Computed values

crystal	system	functional	transition-state energy referenced to the vapour-phase reactant [eV]	transition-state destabilisation relative to the clean surface, both energies referenced to the gas (positive = less stable) [eV]
Zn(C₂H₅)₂* dissociation to Zn(C₂H₅)* + C₂H₅* on C₂H₅-precovered Ir(111) (4.8 C₂H₅ nm⁻²)	1.03 nm² surface supercell	RPBE//rev-vdW-DF2	1.40	1.42